| Crystal | Space group | Functional | Calculated energy band gap [eV] |
|---|---|---|---|
| TiNi2Si2 | I4/mmm | DFT-HSE06 | 0.0 |